Calculated properties

B4Sb3As (P-43m) by DFT-PBEsol → volume 16.8 Å³/atom
RbNa2CuS2 (I4/mmm) by PBEsol+D3(BJ) (remark: doubtful: the cell is unstable against strain in DFT) → elastic constant C11 41.96 GPa, elastic constant C12 14.60 GPa, elastic constant C13 26.89 GPa, elastic constant C33 59.92 GPa, elastic constant C44 -12.19 GPa
K2Al2P2S (C2/m) by DFT-PBEsol → static dielectric constant 11.7
Sn3ZnO4 (Amm2) by r2SCAN+D3(BJ) (remark: without LO-TO splitting) → highest zone-center phonon frequency 532 cm-1
Mg2PbS3 (P-3m1) by DFT-PBEsol → elastic constant C13 48.08 GPa, elastic constant C33 129.9 GPa, elastic constant C44 48.77 GPa, Poisson's ratio (Hill average) 0.258, longitudinal speed of sound in a polycrystal 5.078 km/s, transverse speed of sound in a polycrystal 2.899 km/s
YAlO2S (P4mm) by MACE-MPA-0 (machine-learned potential) → formation energy -2.88 eV/atom
CuAl3P2Se2 (P-4m2) by DFT-PBEsol → bulk modulus 80 GPa
RuPt3Ni2 (P3m1) by DFT-r2SCAN → formation energy 0.06 eV/atom